alpha-GeTe, Re_Ge / DD-RSH-CAM (remark: a charge may not be stable; this method missed its lab check) / highest stable charge 2 e / lowest stable charge -1 e
ordered Hf0.5Zr0.5O2 (P-1), Bi_Hf, alloy with an ordered atomic arrangement / HSE06 hybrid DFT (remark: this method missed its lab check) / highest stable charge 1 e / lowest stable charge -1 e
cubic BAs, Si_i / r²SCAN with HSE06 band edges (remark: a lower state may be missing) / highest stable charge 2 e / lowest stable charge -1 e
cubic SrTiO3 (Pm-3m), Li on Sr's site / DD-RSH-CAM (remark: this method missed its lab check) / highest stable charge 1 e / lowest stable charge -1 e
bixbyite In2O3 (Ia-3), interstitial B / r²SCAN with HSE06 band edges (remark: a lower state may be missing) / highest stable charge 3 e / lowest stable charge 0.00 e
ZrO2 (Pca21), As_Zr / r²SCAN with HSE06 band edges (remark: this method missed its lab check) / highest stable charge 1 e / lowest stable charge -1 e
yttrium aluminum garnet (Y3Al5O12), Zr_Y / r²SCAN with HSE06 band edges (remark: this method missed its lab check) / highest stable charge 1 e
3C-SiC, Ca_C / r²SCAN with HSE06 band edges / highest stable charge 4 e / lowest stable charge 0.00 e
beta-Ga2O3, Re_Ga, Wyckoff position 4i, 6-fold coordinated by O, average bond length 2.00 Å / DD-RSH-CAM (remark: a further charge may be stable; the carriers may be the host's own; a charge may not be stable) / highest stable charge 4 e
trigonal Te, Zn_i / DD-RSH-CAM (remark: a lower state may be missing; a further charge may be stable; a charge may not be stable; this method missed its lab check) / highest stable charge 2 e / lowest stable charge 0.00 e
hexagonal BN, Ga_B / r²SCAN+rVV10 with HSE06 band edges (remark: a further charge may be stable) / highest stable charge 1 e / lowest stable charge -2 e
monoclinic As2Se3 (P21/c), Br on Se's site, on the 4e site with 2 As neighbours at a mean 2.43 Å / HSE06 hybrid DFT (remark: this method missed its lab check) / highest stable charge 1 e / lowest stable charge -1 e